Simulation summary

With r2SCAN+rVV10 with HSE06 band edges, we obtain for R-3m RbLuSe2(0001) on I-42d CuInSe2(101) a VBO (RbLuSe₂ − CuInSe₂) of 0.68 eV and a CBO (RbLuSe₂ − CuInSe₂) of 2.60 eV.